Simulation summary

Crystal; Space group; System; Functional; Result
GeRu₂Si; P4/mmm; -; GGA-PBE; "density of states N(E) averaged over approximately E_F ± 0.2 eV 0.158 states/eV per atom; average Fermi velocity 8.363 10⁵ m/s; Drude plasma energy ħω_p averaged over directions 5.790 eV; free-carrier plasma energy in the ab plane 6.057 eV; Drude ħω_p (c-axis component) 5.215 eV; direction-averaged resistivity scaling figure of merit (ρ_0λ) 15.19 10⁻¹⁶ Ω m²"
Cu₂Al₃ intermetallic; P3̄m1; biaxially strained by +2% in the (0001) plane, cell otherwise fixed; WC; calculated VBM–CBM gap 0.00 eV
cadmium zinc antimonide (CdZn₂Sb₂); P3̄m1; -; r²SCAN; "ρ_calc 6.696 g cm⁻³; mean nearest-neighbor separation 2.796 Å; unit cell dimension a 4.326 Å; c lattice constant 7.448 Å; ⟨d_NN⟩ (Cd site, 6-fold coordination) 3.080 Å"
C40 Si₂V; -; -; GGA-PBE; density of states N(E) averaged over approximately E_F ± 0.2 eV 0.588 states/eV per atom